tetragonal CrMoNi8 (P4/m); LAK (remark: doubtful: it includes the strain energy of another functional's geometry); energy of mixing from MoNi4 and CrNi4 in the I4/m structure 4.573 meV/atom